Simulation summary

When orthorhombic B2CrV (Amm2) is calculated with rev-vdW-DF2, the density of states within about 0.4 eV of the Fermi energy is 0.544 states/eV per atom. We ran r2SCAN+D3(BJ) on a neutral Zr vacancy in Zr2TiGe2 (P4/mbm) (30-atom cell) and found that its density of states within about 0.4 eV of the Fermi energy is 0.790 states/eV per atom. When a neutral calcium-site vacancy in trigonal CaSi2SrZn2 (P-3m1) (24-atom host supercell) is calculated with r2SCAN+SOC, the density of states within about 0.4 eV of the Fermi energy is 0.371 states/eV per atom. We ran N12 on YCo9Si2 (I41/amd) and found that its density of states within about 0.4 eV of the Fermi energy is 1.293 states/eV per atom, its spin polarization P close to the Fermi level is -34.61 % and its highest spin magnetic moment among all atomic sites is 0.946 μ_B. We ran BLYP on CoNiCuAl2 (P3m1) and found that its density of states within about 0.4 eV of the Fermi energy is 0.577 states/eV per atom. When a neutral tungsten-site vacancy in tetragonal Br5ClRb2W (I4mm) (36-atom host supercell) is calculated with DFT (PBEsol) (remark: doubtful: a missing or small moment may come from starting with too little spin, or none), the density of states within about 0.4 eV of the Fermi energy is 0.595 states/eV per atom. When neutral antisite gallium on the nitrogen sublattice in tetragonal GaNScY2 (P4/mmm) (30-atom host supercell) is calculated with r2SCAN+D3(BJ), the density of states within about 0.4 eV of the Fermi energy is 0.495 states/eV per atom. When titanium-site molybdenum in monoclinic Ga2TiZr2 (C2/m) (1 of 7 replaced) is calculated with HSE12, the density of states within about 0.4 eV of the Fermi energy is 0.573 states/eV per atom. We ran DFT-LDA on neutral antisite calcium on the platinum sublattice (4-fold site) in tetragonal Al4Ca2CuPt3 (P-4m2) (30-atom host supercell) and found that its density of states within about 0.4 eV of the Fermi energy is 0.504 states/eV per atom. We ran DFT (PBEsol) on Co substituting for Ni (next to 9 Ni and 3 Pd) in PtPdNi2 (R-3m) (25% Co) and found that its density of states within about 0.4 eV of the Fermi energy is 1.403 states/eV per atom, its spin polarization P close to the Fermi level is -44.28 %, its net μ_spin per cell is 4.361 μ_B and its highest spin magnetic moment among all atomic sites is 1.891 μ_B. We ran DFT (PBEsol) on neutral hydrogen in an interstitial position in monoclinic Cu2Ga3Zr2 (P21/m) (28-atom host supercell) (remark: doubtful: the average over energy may be far from the value at the Fermi level itself, and can even change the other way) and found that its density of states within about 0.4 eV of the Fermi energy is 0.324 states/eV per atom. We ran optB86b-vdW on trigonal Al9NiPt5 (P3m1) and found that its density of states within about 0.4 eV of the Fermi energy is 0.206 states/eV per atom. When gallium-site lead (4-fold site) in orthorhombic Ga3Pt4SiY2 (C222) (1 of 9 replaced) is calculated with r2SCAN+SOC, the density of states within about 0.4 eV of the Fermi energy is 0.407 states/eV per atom. We ran SOGGA on SrRu2Ge2 (I4/mmm) and found that its density of states within about 0.4 eV of the Fermi energy is 0.545 states/eV per atom. When Cl substituting for C in Nb2GaC MAX phase (P63/mmc) (1 in 8) is calculated with HSEsol, the density of states within about 0.4 eV of the Fermi energy is 0.348 states/eV per atom. We ran DFT (PBEsol) on a (0 0 1)-oriented orthorhombic PtY2 surface (Pnma) (4.4 Å slab) and found that its density of states within about 0.4 eV of the Fermi energy is 0.830 states/eV per atom.